PdSi [P213]
functional: LDA
electronic DOS in a window of about ±0.2 eV centered on the Fermi energy: 0.313 states/eV per atom

SrZrNi4P4 [C2/m, monoclinic], under 9 GPa
functional: PBEsol
electronic DOS in a window of about ±0.2 eV centered on the Fermi energy: 0.311 states/eV per atom

PtPdNi2Si4 [Pm, monoclinic]
functional: PBE
electronic DOS in a window of about ±0.2 eV centered on the Fermi energy: 0.254 states/eV per atom

Ge5Sn [I-4m2, tetragonal], -0.75% uniaxial deformation along [001]
functional: PBEsol
electronic DOS in a window of about ±0.2 eV centered on the Fermi energy: 0.044 states/eV per atom
strain energy per atom: 0.346 meV/atom
σ (uniaxial, tension positive): -0.562 GPa